Simulation summary

| Formula | Case | Theory | Remark | Result |
|---|---|---|---|---|
| an isolated pair of neutral Zn and Ru atoms | lowest electronic state found, relative to the separate atoms | scalar-relativistic r2SCAN | not checked against measurements | potential energy of interaction with the atoms 0.3 Å apart 8355.7 eV; potential energy of interaction with the atoms 0.35 Å apart 5614.7 eV; potential energy of interaction with the atoms 0.4 Å apart 3885.4 eV; potential energy of interaction with the atoms 0.45 Å apart 2786.5 eV; potential energy of interaction with the atoms 0.5 Å apart 2045.7 eV; potential energy of interaction with the atoms 0.6 Å apart 1069.0 eV |
| isolated neutral Mg–Ru diatomic system | pair energy minus the sum of the isolated-atom energies, lowest state found | scalar-relativistic r2SCAN | not checked against measurements | potential energy of interaction with the atoms 1.1 Å apart 57.98 eV; potential energy of interaction with the atoms 1.2 Å apart 37.12 eV; potential energy of interaction with the atoms 1.3 Å apart 24.20 eV; potential energy of interaction with the atoms 1.4 Å apart 15.59 eV; potential energy of interaction with the atoms 1.5 Å apart 9.923 eV; potential energy of interaction with the atoms 1.6 Å apart 6.219 eV |
| isolated neutral S–Tc diatomic system | pair energy minus the sum of the isolated-atom energies, lowest state found | scalar-relativistic Hartree-Fock | not checked against measurements | potential energy of interaction with the atoms 2 Å apart -1.141 eV |
| isolated neutral Cr–Te diatomic system | pair energy minus the sum of the isolated-atom energies, lowest state found | scalar-relativistic CCSD(T) | not checked against measurements | potential energy of interaction with the atoms 1.6 Å apart 12.82 eV; potential energy of interaction with the atoms 1.8 Å apart 3.856 eV; potential energy of interaction with the atoms 2 Å apart -0.159 eV; potential energy of interaction with the atoms 2.2 Å apart -1.755 eV |
| an isolated pair of neutral Sr and La atoms | lowest electronic state found, relative to the separate atoms | scalar-relativistic ωB97M-V | not checked against measurements | potential energy of interaction with the atoms 0.8 Å apart 617.8 eV; potential energy of interaction with the atoms 0.9 Å apart 398.8 eV; potential energy of interaction with the atoms 1 Å apart 268.0 eV; potential energy of interaction with the atoms 1.1 Å apart 184.2 eV; potential energy of interaction with the atoms 1.2 Å apart 127.9 eV; potential energy of interaction with the atoms 1.3 Å apart 89.37 eV |
| an isolated pair of neutral Ru and Pb atoms | lowest electronic state found, relative to the separate atoms | scalar-relativistic LDA | not checked against measurements | potential energy of interaction with the atoms 0.4 Å apart 8085.0 eV; potential energy of interaction with the atoms 0.45 Å apart 5643.0 eV; potential energy of interaction with the atoms 0.5 Å apart 4056.3 eV; potential energy of interaction with the atoms 0.6 Å apart 2248.4 eV; potential energy of interaction with the atoms 0.7 Å apart 1299.4 eV; potential energy of interaction with the atoms 0.8 Å apart 765.8 eV |
| isolated neutral Cl–Pt diatomic system | pair energy minus the sum of the isolated-atom energies, lowest state found | scalar-relativistic Hartree-Fock | not checked against measurements | potential energy of interaction with the atoms 0.7 Å apart 606.7 eV; potential energy of interaction with the atoms 0.8 Å apart 365.2 eV; potential energy of interaction with the atoms 0.9 Å apart 221.5 eV |
| isolated neutral Mg–P diatomic system | pair energy minus the sum of the isolated-atom energies, lowest state found | scalar-relativistic MP2 | not checked against measurements; less sure, as one determinant describes the pair poorly | potential energy of interaction with the atoms 2 Å apart 0.855 eV; potential energy of interaction with the atoms 2.2 Å apart -0.106 eV |
| isolated neutral Cl–Cs diatomic system | pair energy minus the sum of the isolated-atom energies, lowest state found | scalar-relativistic Hartree-Fock | not checked against measurements | potential energy of interaction with the atoms 2 Å apart 3.785 eV; potential energy of interaction with the atoms 2.2 Å apart 0.134 eV; potential energy of interaction with the atoms 2.4 Å apart -1.849 eV |
| isolated neutral H–Ba diatomic system | pair energy minus the sum of the isolated-atom energies, lowest state found | scalar-relativistic ωB97M-V | not checked against measurements | potential energy of interaction with the atoms 0.25 Å apart 745.1 eV; potential energy of interaction with the atoms 0.3 Å apart 502.0 eV; potential energy of interaction with the atoms 0.35 Å apart 352.2 eV; potential energy of interaction with the atoms 0.4 Å apart 257.0 eV; potential energy of interaction with the atoms 0.45 Å apart 193.7 eV; potential energy of interaction with the atoms 0.5 Å apart 149.6 eV |
| isolated neutral Ne–Lu diatomic system | pair energy minus the sum of the isolated-atom energies, lowest state found | scalar-relativistic Hartree-Fock | not checked against measurements | potential energy of interaction with the atoms 0.25 Å apart 6800.0 eV; potential energy of interaction with the atoms 0.3 Å apart 4393.2 eV; potential energy of interaction with the atoms 0.35 Å apart 2911.7 eV; potential energy of interaction with the atoms 0.4 Å apart 1998.5 eV; potential energy of interaction with the atoms 0.45 Å apart 1419.3 eV; potential energy of interaction with the atoms 0.5 Å apart 1032.7 eV |
| an isolated pair of neutral Ca and Ge atoms | lowest electronic state found, relative to the separate atoms | scalar-relativistic LDA | not checked against measurements | potential energy of interaction with the atoms 1.1 Å apart 66.91 eV; potential energy of interaction with the atoms 1.2 Å apart 43.43 eV; potential energy of interaction with the atoms 1.3 Å apart 28.20 eV; potential energy of interaction with the atoms 1.4 Å apart 18.33 eV; potential energy of interaction with the atoms 1.5 Å apart 11.89 eV; potential energy of interaction with the atoms 1.6 Å apart 7.641 eV |